PbAtI in Cm
functional: rev-vdW-DF2
remark: doubtful: it includes the strain energy of another functional's geometry
formation energy referenced to the P63mc phases of PbAt<sub>2</sub> and PbI<sub>2</sub>: 0.326 meV/atom